Calculated properties

1. MgZn2-type Ag2K, (10-10) slab, 9.9 Å thin film: LDA work function 1.9 eV
2. GaIr3Y2 (P63/mmc), (10-10) slab, 9.5 Å thin film: HSE06 work function 3.3 eV
3. Mo2Ta2C3 (C2/m), (010) slab, 7.7 Å thin film: r2SCAN+D3(BJ) work function 4.0 eV
4. Ga4Rh (P-421c), (101) slab, 7.9 Å thin film: rSCAN work function 4.0 eV
5. Sn2Ir2Mg, (10-10)-oriented film, thickness: approx. 12 Å, indexing: ordered cell, substitution: Co for outermost Ir: HSE06 (remark: doubtful) work function 4.4 eV
6. Al8Cu, (100)-oriented film, slab thickness ca. 8 Å, Miller indices {110} in the underlying cubic lattice, Ti substitution at the outermost Al positions: HSE06 work function 3.5 eV
7. β-iron monoboride (Pnma), (001) slab, 4.0 Å thin film: LDA work function 5.0 eV; vs expt.: FeB (Pnma): work function 3.6 eV
8. MnP-type vanadium monosulfide, (010) slab, 6.3 Å thin film: HSE06 work function 4.5 eV
9. TaO (Pm-3m), (110) surface, 6.9 Å film: HISS work function 3.2 eV
10. ordered Cs1.5Rb1.5Bi (P3m1), (11-20) slab, 16.1 Å thin film: N12 (remark: doubtful) work function 1.9 eV
11. SnCuAg2Te4 (I-42m), (100) slab, 15.3 Å thin film: PBEsol work function 4.7 eV
12. Ti4C2PSe (P-6m2), (11-20) surface, 4.8 Å film: PBEsol work function 4.1 eV
13. ordered Ba0.5Ca0.5Au (P4/mmm), (110) slab, 10.6 Å thin film: AM05 work function 1.7 eV
14. NbHf2Sc3N6 (C2/m), (010) slab, 9.4 Å thin film: r2SCAN work function 2.9 eV
15. Sn2InCu (P4/mmm), (110) slab, 9.1 Å thin film: r2SCAN work function 4.1 eV
16. Ga8Cu3Pd2 (Cmmm), (010) slab, 18.4 Å thin film: optPBE-vdW work function 4.6 eV
17. In4Pd2YLa (Amm2), (010) slab, 4.6 Å thin film: PBEsol work function 3.9 eV
18. Al6Cu3Co (P3m1), (11-20) slab, 8.1 Å thin film: WC work function 4.5 eV
19. AlCu2Hf (P63/mmc), (10-10) slab, 10.8 Å thin film: BEEF-vdW work function 4.1 eV
20. Cu3Pt3Ti2 (R32), (10-10) slab, 6.1 Å thin film: HSE06 work function 4.5 eV
21. Co3Sc2Si (P63/mmc), (10-10) slab, 8.6 Å thin film: HISS (remark: doubtful) work function 3.6 eV
22. ZnCu2Au (I-4m2), (100) slab, 7.5 Å thin film: r2SCAN+rVV10 work function 4.6 eV
23. germanium monoxide, point defect As(O) in a sheet, dopant: As, 25%: PBEsol (remark: doubtful) work function 4.0 eV
24. LaSc2Ga2 (I4/mmm), (100) surface, 6.6 Å film: PBEsol work function 3.2 eV
25. Zn3Ir2Ca3 (Cmcm), (001) slab, 14.8 Å thin film: PBEsol work function 3.9 eV
26. AgAu (Pmma), (001) slab, 10.0 Å thin film: r2SCAN work function 4.9 eV
27. NbScB3 (Cmcm), (001) slab, 6.2 Å thin film: HSE06 work function 3.7 eV
28. Y2Sb (P4/nmm), (100) surface, 6.6 Å film: HISS+SOC work function 3.1 eV
29. Ga3PtMg3Ge2 (P-62m), (10-10) slab, 17.5 Å thin film: BEEF-vdW work function 4.0 eV
30. Cd2Ba (Imma), (110) slab, 6.6 Å thin film: r2SCAN+rVV10+SOC work function 2.9 eV
31. Ni4NbP2 (P42/mnm), (001) slab, 5.3 Å thin film: SOGGA work function 4.7 eV
32. Zn3Ni2Pd (P4/mmm), (110) slab, 7.8 Å thin film: GAM work function 4.3 eV